Task: estimate the HSE06 result for InYOSe₂ (P4/nmm) (remark: without LO-TO splitting).
Answer: highest-frequency Γ mode without LO–TO splitting 494 cm-1

Task: estimate the HSE06 result for intermetallic Nb₂WZn (P4/mmm).
Answer: volume 16 A^3/atom